First-principles data

additional S atom in a-Ti37Al27C36, mean of the model structures; DFT-r2SCAN (remark: not checked against measurements; a cell of the glass isn't fully settled; the settled glass's own saddles weren't calculated, which makes the barrier unsure; a learned potential made the glass); zero-point correction to the activation energy of permeation (from triplet S2 gas) 0.02 eV